Simulation summary

Formula, Symmetry, System, Theory, Remark, Result, measured
Nb3OsC, Im-3, -, "a learned potential, on a structure that the potential relaxed and DFT didn't", -, "volume after relaxation with a machine-learning interatomic potential instead of DFT 15.04 Å^3/atom; MLIP formation energy (MLIP-relaxed structure, no DFT relaxation) -0.284 eV per atom; machine-learned force field energy above the hull of competing phases (MLFF-optimised geometry, not optimised by DFT) 197 meV/atom", -
eta carbide (Fe2C), -, -, r²SCAN, -, B_0 236 GPa, -
Ca2CoFeO5, Ima2, -, r²SCAN, -, formation enthalpy -2.3 eV per atom, -
VB, Pnma, no spin, r²SCAN, -, theoretical bandgap 0.0 eV, "VB (Cmcm): band gap = 0 eV (metallic, no gap)"
SrPbSiO5, C2/c, -, r²SCAN, -, net magnetization 0.0 Bohr magnetons per atom, -
Cu3MnS4, P-43m, (100) face, r²SCAN, -, work function 4.5 eV, -
Al4Ge3O12, C2/c, -, a search for surface states (r2SCAN), may differ on a face or cut of like energy, theoretical intrusion of empty surface bands into the bulk gap 0.13 eV; theoretical extension of filled surface states into the gap from the valence band edge 0.03 eV; theoretical total in-gap energy width of surface states 0.17 eV, -
Mg2TaN3, P21/c, -, r²SCAN, -, net magnetization 0.0 Bohr magnetons per atom, -
Sr3As2S6, P21/c, -, optB86b-vdW, -, net magnetization 0.0 Bohr magnetons per atom, -
TiTaAl2, I4/mmm, -, PBEsol, -, modulus of elasticity in shear 72 GPa; Young's modulus 184 GPa, -
Ba6Ca2HgSe3O18, Immm, (150) face, r²SCAN, -, surface energy 0.9 J/m2, -
LiBiO3, R-3, -, HSE06, -, theoretical direct gap E_g^dir 2.87 eV; theoretical fundamental gap including spin–orbit effects 2.71 eV, "LiBiO3 (Pccn): optical gap = 1.7 eV (diffuse reflectance), optical gap = 1.63 eV (diffuse reflectance)"